Calculated properties

## BiSb₃Si₆S₁₈ (space group No. 143)
PBEsol results
remark: doubtful: the cell and its end members may not have kept one structure
energy of mixing from Bi2Si3S9 and Sb2Si3S9 in the P63/m structure: 0.728 meV/atom